Calculated properties

Calculations on MnCo2B3 (space group P212121) with DFT-r2SCAN yield a ρ of 7.20 g/cc, an E_coh of 5.51 eV per atom and an electronic DOS g(EF) of 0.409 per eV per atom.
With r²SCAN+rVV10, we obtain for tetragonal HfGeTe (space group P4/nmm) a ρ of 9.91 g/cc, an energy relative to the most stable decomposition products of 14 meV atom⁻¹, an E_coh of 5.18 eV per atom and an electronic DOS g(EF) of 0.12 per eV per atom. Experimentally, it has a density of 9.88 g/cm³ (tetragonal, X-ray density).
With DFT-r2SCAN, we obtain for triclinic RbAl(SeO₄)₂ (space group P1̄) a ρ of 3.51 g/cc, an energy relative to the most stable decomposition products of 82 meV atom⁻¹ and an E_coh of 4.10 eV per atom.
Calculations on orthorhombic TlCuFe₂O₄ (space group Fmm2) with r²SCAN+rVV10 yield a ρ of 5.74 g/cc, an energy relative to the most stable decomposition products of 204 meV atom⁻¹ and an E_coh of 4.58 eV per atom.
Calculations on hexagonal NaMn₂CrO₆ (space group P6₃/mcm) with r²SCAN+rVV10 yield a ρ of 3.92 g/cc, an energy relative to the most stable decomposition products of 26 meV atom⁻¹ and an E_coh of 5.06 eV per atom.
With r²SCAN+D4, we obtain for monoclinic IrO₂F₃ (space group C2/m) a ρ of 5.61 g/cc and an energy relative to the most stable decomposition products of 173 meV atom⁻¹.
Calculations on Li2MnTeO6 (space group R3) with r²SCAN+U yield a ρ of 4.69 g/cc and an energy relative to the most stable decomposition products of 6 meV atom⁻¹.
With r²SCAN+U, we obtain for La2ZnVO6 (space group P21/c) a ρ of 6.70 g/cc.